Formula; Symmetry; System; Functional; Volume [Å³/atom]
V2IrRh; Cmmm, No. 65; 2/2 superlattice; hybrid DFT (HSE06); 13.3
Cr2HfZrTa2C6; Pmm2; 1 + 1 superlattice; DFT (PBEsol); 10.8
PdPtTe2; P-6m2, No. 187; 4/4 superlattice; DFT (r2SCAN); 21.8
TaVIr2; P4/mmm; 1 + 1 superlattice; TPSS; 14.8